formula	space group	system	theory	remark	result
As2O3	C2	2D form, number of layers: 3	rVV10	-	mean electron effective mass 1.39 m_e
Ti2VIr	Fm-3m	-	SOGGA11	-	calculated band gap 0.0 eV
MoCo3Si5	P3m1	-	HSE	doubtful: it includes the strain energy of another functional's geometry	formation energy -0.2 eV/atom
tetragonal SiS2	I-42d	Nb_Si center, sublattice concentration 1/8	r²SCAN+rVV10	doubtful	calculated widest gap near the Fermi level 1.299 eV
ZrWMo2S8	P-6m2	Fe substituting for Mo, 1 in 6	r²SCAN+rVV10	-	substitution energy 3.4 eV
RuNiAl12	Amm2	neutral V_Al center (next to 9 Al and 2 Ni), cell size N_atoms = 28	r²SCAN	-	mean outward shift of the defect site's first shell of neighbours -0.061 Å; largest shift of a host atom 0.295 Å
LiCa2NSe	P4/mmm	Ge_N center, sublattice concentration 1/8	r²SCAN	-	net spin moment of the cell 1 μB; largest spin moment on one atom 0.251 μB
Cd4ZnSe3S2	C2	-	B1WC	-	calculated band gap 1.7 eV
Cs2SnZn2Te4(010) surface	C2/m	4.5 Å slab	HSE	-	electron affinity 2.6 eV
Pd2AuCu2	-	slab model of the (001) surface, ~9 Å thick ({110} of the parent tetragonal lattice)	HSE	-	work function 4.6 eV
CsRbAuP(010) surface	Ama2	19.0 Å slab	MS-B86bl	doubtful: it includes the strain energy of another functional's geometry	surface energy 0.3 J/m2
V4AuSiB2	Amm2	-	HSE	-	density of states within about 0.4 eV of the Fermi level 0.418 states/eV per atom
YAg6Al4	P-6m2	Au_Ag center (11-fold site), sublattice concentration 1/18	AM05	-	density of states within about 0.4 eV of the Fermi level 0.343 states/eV per atom
In7Te10	R32	Mg_In center (site 1 of 3), sublattice concentration 1/14	r²SCAN+rVV10	doubtful: it includes the strain energy of another functional's geometry	substitution energy 0.1 eV
Y8PtSe3S4	R-3m	-	r²SCAN	-	density of states within about 0.4 eV of the Fermi level 0.448 states/eV per atom
TaMo3Se4Te4	Cm	-	HSE	-	density of states within about 0.4 eV of the Fermi level 0.264 states/eV per atom